Compound	Space group	Functional	Remark	Electron effective mass [electron masses]
monoclinic Ag2InSbTe4	C2, No. 5	r2SCAN	doubtful	0.31